Simulation summary

| compound | system | theory | remark | result |
|---|---|---|---|---|
| AlN(0001), with three F for every four top Al atoms | surface Al atom (bonded to F and 3 N; 1.7 Å below the adsorbate-free surface's top heavy atom; one of 2 alike) beside intact adsorbed TiCl4, coverage 1.00 per nm² | HSE06 ΔSCF on r2SCAN+rVV10 geometries | its lab check passed, but had no case like this; the slab has an unscreened polarization field; the slab's own field lowers the top's lines by roughly 0.55 eV against the substrate's; a bond of the surface opens | aluminum 2p3/2 core-electron binding energy shift (ΔCEBE) from the same level in the substrate -0.29 eV |
| F-terminated amorphous Al2O3 (7.2 F nm⁻²) | surface Al atom (bonded to 2 F and O, and to F of the adsorbate; level with the adsorbate-free surface's top heavy atom) beside reacted CF2 (split into CF (on Al and O) and F (on Al)), adsorbed at an areal density of 0.90/nm² | r2SCAN ΔSCF on r2SCAN+rVV10 geometries | its lab check passed, but had no case like this; one small patch, and a learned potential made the glass; the surface is metastable, as it has a lower form; other products may be lower | aluminum 2p3/2 core-electron binding energy shift (ΔCEBE) from the same level in the substrate 0.12 eV; initial-state contribution to the Al 2p3/2 core-level shift relative to the substrate peak -0.83 eV; screening component of the substrate-referenced aluminum 2p3/2 binding-energy shift 0.95 eV |